crystal  case  theory  remark  molecular ΔE_ads (negative for binding) [eV]
amorphous Al2O3 with 7.2 OH per nm²  Mo(CO)6 adsorbed on a full inhibitor layer of butanoic acid (bound by nPrCOOH + OH* → C4H7O2* + H2O; 4.5 per nm²), less one molecule per cell,, 1.11 nm² cell  r²SCAN+rVV10  not checked against measurements; one patch of a glass that a learned potential made; the reference layer relaxed to a lower form; the slab has a lower form  -0.89
clean Ru(0001)  H2O adsorbed on a full inhibitor layer of (dimethylamino)trimethylsilane (bound by SiMe3(NMe2) → SiC5H14N* + ½ H2; 1.9 per nm²), surface cell area 1.57 nm²  r²SCAN+rVV10  this method missed its lab check on layers' densities and losses  -0.56
germanium (100) surface, 2×1 dimer reconstruction, with one hydrogen atom on each dimer atom  SnCl4 adsorbed, surface cell area 1.28 nm²  r²SCAN+rVV10  not checked against measurements  -0.45
clean Mo(110)  H2 adsorbed on a full inhibitor layer of methanethiol (bound by MeSH → CH3S* + ½ H2; 7.8 per nm²), surface cell area 1.54 nm²  RPBE//r²SCAN+rVV10  r2SCAN+rVV10 missed its lab check on layers' densities and losses  0.02
β-Si3N4(0001) with 6.0 OH and 6.0 NH per nm²  tricarbonyl(trimethylenemethane)ruthenium adsorbed, 1.50 nm² cell  HSE06-D3(BJ)//r²SCAN+rVV10  not checked against measurements; the slab has a lower form  -0.64
amorphous SiO2 with 4.1 OH per nm²  bis(ethylcyclopentadienyl)ruthenium adsorbed on a full inhibitor layer of 2,2,6,6-tetramethyl-3,5-heptanedione (enol) (bound by Hthd + OH* → C11H19O2* + H2O; 1.4 per nm²), less one molecule per cell,, 1.45 nm² cell  r²SCAN+rVV10  not checked against measurements; one patch of a glass that a learned potential made; the slab has a lower form  -0.99
bare Si(100), with buckled dimers (p(2×2))  Si2H6 adsorbed, 1.18 nm² cell  rev-vdW-DF2//r²SCAN+rVV10  this method missed its lab check on desorption  -0.60
clean Cu(111)  MoCl5 adsorbed on a full inhibitor layer of pyridine (bound by pyridine → C5H4N* + ½ H2; 4.7 per nm²), surface cell area 1.48 nm²  optB88-vdW//r²SCAN+rVV10  not checked against measurements; the adsorbed precursor is ionized, so this holds only at about one per cell  -2.28
TiN(111), with a full layer of O in the places of the next N, and H on one O in three  tricarbonyl(cycloheptatriene)molybdenum adsorbed, 0.93 nm² cell  r²SCAN+rVV10  not checked against measurements  -0.99
bare W(110)  MoO2Cl2 adsorbed on a full inhibitor layer of acetylacetone (enol) (bound by Hacac → C5H7O2* + ½ H2; 2.7 per nm²), less one molecule per cell,, 1.48 nm² cell  optB88-vdW//r²SCAN+rVV10  not checked against measurements; its electronic state is in doubt  -4.96
wurtzite CoO(0001) with 5.7 bridging OH per nm² (a model of cobalt's native oxide)  HfCl4 adsorbed on a full inhibitor layer of aniline (bound by aniline + OH* → C6H6N* + H2O; 3.6 per nm²), less one molecule per cell,, 1.40 nm² cell  rev-vdW-DF2//r²SCAN+rVV10  not checked against measurements; includes a rearrangement of the surface; this method nearly closes the oxide's gap  -2.37
amorphous TiO2 with 4.1 OH/nm²  MoCl5 adsorbed on a full inhibitor layer of trimethoxy(propyl)silane (bound by Si(nPr)(OMe)3 + H* → SiC5H13O2* + CH4O; 2.0 per nm²), surface cell area 1.46 nm²  HSE06-D3(BJ)//r²SCAN+rVV10  not checked against measurements; one patch of a glass that a learned potential made  -0.87
hydroxylated monoclinic ZrO2(-111) with 4.5 bridging OH nm⁻²  acetylacetone (enol) adsorbed, surface cell area 1.33 nm²  ωB97M-V//r²SCAN+rVV10  not checked against measurements  -1.34
clean TiSi2(001) with the C54 structure  HfCl4 adsorbed on a full inhibitor layer of acetic acid (bound by AcOH → C2H3O2* + H*; 3.2 per nm²), surface cell area 1.57 nm²  rev-vdW-DF2//r²SCAN+rVV10  not checked against measurements; the slab has a lower form  -1.44
bare Pt(111)  tricarbonyl(trimethylenemethane)ruthenium adsorbed on a full inhibitor layer of aniline (bound by aniline → aniline*; 1.8 per nm²), less one molecule per cell,, 1.67 nm² cell  rev-vdW-DF2//r²SCAN+rVV10  not checked against measurements  -3.32
amorphous HfO2 with 6.7 OH per nm²  trichloro(cyclopentadienyl)hafnium adsorbed on a full inhibitor layer of bis(dimethylamino)dimethylsilane (bound by SiMe2(NMe2)2 + H* → SiC4H12N* + C2H7N; 1.7 per nm²), 1.19 nm² cell  r²SCAN+rVV10  not checked against measurements; one patch of a glass that a learned potential made  -0.55
Cu2O(100) slab with 5.6 bridge-bonded OH per nm² (native Cu oxide model)  bis(tert-butylimido)bis(dimethylamido)molybdenum adsorbed, surface cell area 1.43 nm²  optB88-vdW//r²SCAN+rVV10  not checked against measurements  -1.39